Calculated properties

- entrance-channel complex of the gas-phase NbCl5 + SiH(CH3)3 → NbHCl4 + SiCl(CH3)3 exchange reaction, calculated as a singlet: PW6B95-D3(BJ)//ωB97X-D3(BJ) (remark: not checked against measurements) relative enthalpy ΔH at 298 K (isolated reactants taken as zero) -46.6 kJ/mol